formula; case; functional; remark; adsorption energy (negative if bound) [eV]
AlMe2Cl adsorbed on α-cristobalite SiO2(101) with 4.9 F per nm²; coverage 0.61 per nm², intact; RPA@PBEsol//r2SCAN+rVV10; "not checked against measurements; counts from the monomer, though the vapour can be largely dimers"; -0.44